Computed values

We ran rev-vdW-DF2 on an ordered monolayer of the carboxylic acid C13H10O2 (R-COOH → RCOO* + H*, R = biphenyl-4-yl, H* on a surface anion) on bare rutile TiO2(110) (2.61 molecules per nm², 1 per cell) (remark: sensitive to the slab's thickness) and found that its ⟨N_bonds⟩ (molecule–surface) is 2 per molecule and its mean bond length between adsorbate O and surface Ti is 2.08 angstrom.

We ran rev-vdW-DF2 on an ordered monolayer of the sulfonic acid C6H6O3S (R-SO3H → RSO3* + ½ H2, R = phenyl) on bare Ir(111) surface (3.93 molecules per nm², 2 per cell) and found that its ⟨N_bonds⟩ (molecule–surface) is 3 per molecule and its mean bond length between adsorbate O and surface Ir is 2.26 angstrom.

When an ordered monolayer of the aminosilane C10H12F5NSi (O-H* + R-SiMe2(NMe2) → O-SiMe2R* + HNMe2, R = pentafluorophenyl) on 4H-SiC(0001) with one OH on every top-layer Si atom (2.04 molecules per nm², 1 per cell) is calculated with rev-vdW-DF2 (remark: on the hexagonally stacked one of this polytype's two terraces), the ⟨N_bonds⟩ (molecule–surface) is 1 per molecule and the adsorbate–surface Si–O bond length is 1.68 angstrom.

We ran rev-vdW-DF2 on an ordered monolayer of the thiol C7H8S (R-SH → RS* + ½ H2, R = benzyl) on uncoated TiN(100) substrate (3.2 molecules per nm², 2 per cell) and found that its ⟨N_bonds⟩ (molecule–surface) is 2 per molecule and its mean bond length between adsorbate S and surface Ti is 2.63 angstrom.

We ran rev-vdW-DF2 on an ordered monolayer of C6H6O (R-OH → RO* + H*, R = phenyl, H* on a surface anion) on α-Al₂O₃ (surface orientation (11̄02), no adsorbates) (4.11 molecules per nm², 2 per cell) and found that its ⟨N_bonds⟩ (molecule–surface) is 1 per molecule and its mean bond length between adsorbate O and surface Al is 1.83 angstrom.

We ran rev-vdW-DF2 on an ordered monolayer of the phosphonic acid C4H11O3P (R-PO(OH)2 → RPO3H* + ½ H2, R = butyl) on bare Ta(110) surface (5.21 molecules per nm², 2 per cell) and found that its ⟨N_bonds⟩ (molecule–surface) is 3 per molecule.

When an ordered monolayer of the sulfonic acid C6H6O3S (R-SO3H → RSO3* + H*, R = phenyl, H* on a surface anion) on bare tetragonal SrTiO3(001), TiO2-ended (4.95 molecules per nm², 3 per cell) is calculated with rev-vdW-DF2, the ⟨N_bonds⟩ (molecule–surface) is 1.33 per molecule and the mean bond length between adsorbate O and surface Ti is 2.04 angstrom.

When an ordered monolayer of the thiol C12H10S (R-SH → RS* + H*, R = biphenyl-4-yl, H* on a surface anion) on bare AlN(10-10) (3.24 molecules per nm², 1 per cell) is calculated with rev-vdW-DF2, the ⟨N_bonds⟩ (molecule–surface) is 2 per molecule and the mean bond length between adsorbate S and surface Al is 2.48 angstrom.

When an ordered monolayer of the phosphonic acid C6H7O3P (R-PO(OH)2 → RPO3H* + ½ H2, R = phenyl) on bare Cu(110) surface (3.72 molecules per nm², 1 per cell) is calculated with rev-vdW-DF2, the ⟨N_bonds⟩ (molecule–surface) is 3 per molecule and the mean bond length between adsorbate O and surface Cu is 2.07 angstrom.

We ran rev-vdW-DF2 on an ordered monolayer of the phosphonic acid C6H7O3P (R-PO(OH)2 → RPO3H* + H*, R = phenyl, H* on a surface anion) on uncoated MgO(100) substrate (4.55 molecules per nm², 2 per cell) (remark: protons moved, so the layer isn't quite the equation's product; the molecules pull a cation off the surface, and may etch it) and found that its ⟨N_bonds⟩ (molecule–surface) is 4 per molecule and its mean bond length between adsorbate O and surface Mg is 2.14 angstrom.

We ran rev-vdW-DF2 on an ordered monolayer of the alkyne C8H6 (R-C≡CH → RCC* + ½ H2, R = phenyl) on bare Rh(111) (4.6 molecules per nm², 2 per cell) and found that its ⟨N_bonds⟩ (molecule–surface) is 6 per molecule and its mean bond length between adsorbate C and surface Rh is 2.15 angstrom.

When an ordered monolayer of the carboxylic acid C13H10O2 (R-COOH → RCOO* + ½ H2, R = biphenyl-4-yl) on bare Al(111) surface (3.63 molecules per nm², 1 per cell) is calculated with rev-vdW-DF2, the ⟨N_bonds⟩ (molecule–surface) is 2 per molecule and the mean bond length between adsorbate O and surface Al is 1.90 angstrom.

We ran rev-vdW-DF2 on an ordered monolayer of the thiol C6HF5S (R-SH → RS* + H*, R = pentafluorophenyl, H* on a surface anion) on uncoated GaN(101̄0) substrate (2.43 molecules per nm², 2 per cell) and found that its ⟨N_bonds⟩ (molecule–surface) is 1 per molecule and its mean bond length between adsorbate S and surface Ga is 2.29 angstrom.

When an ordered monolayer of the thiol C6H6S (R-SH → RS* + ½ H2, R = phenyl) on bare Nb(110) surface (5.21 molecules per nm², 2 per cell) is calculated with rev-vdW-DF2, the ⟨N_bonds⟩ (molecule–surface) is 3.5 per molecule and the mean bond length between adsorbate S and surface Nb is 2.54 angstrom.

We ran rev-vdW-DF2 on an ordered monolayer of the carboxylic acid C7H6O2 (R-COOH → RCOO* + ½ H2, R = phenyl) on bare CoSi2(111), ending in a Si-Co-Si trilayer (4.1 molecules per nm², 2 per cell) and found that its ⟨N_bonds⟩ (molecule–surface) is 2 per molecule, its mean bond length between adsorbate O and surface Si is 1.80 angstrom and its adsorbate–surface O–Co bond length is 2.01 angstrom.

We ran rev-vdW-DF2 on an ordered monolayer of the carboxylic acid C7H6O2 (R-COOH → RCOO* + ½ H2, R = phenyl) on bare WC(0001), ending in W (4.55 molecules per nm², 2 per cell) and found that its ⟨N_bonds⟩ (molecule–surface) is 2 per molecule and its mean bond length between adsorbate O and surface W is 2.10 angstrom.